Task: estimate the r²SCAN result for monoclinic AgPS3 [C2/m].
Answer: vibrational free energy at 50 K 42 meV/atom, vibrational free energy at 100 K 37 meV/atom, vibrational free energy at 200 K 17 meV/atom, vibrational free energy at 298 K -12 meV/atom, vibrational free energy at 600 K -143 meV/atom and vibrational free energy at 1000 K -373 meV/atom

Task: estimate the r²SCAN result for monoclinic Rb2Bi2(SeO3)3F2 [Cm].
Answer: average Rb vibrational frequency ω_av 89 cm⁻¹, average Bi vibrational frequency ω_av 97 cm⁻¹, average Se vibrational frequency ω_av 249 cm⁻¹, average O vibrational frequency ω_av 390 cm⁻¹ and average F vibrational frequency ω_av 240 cm⁻¹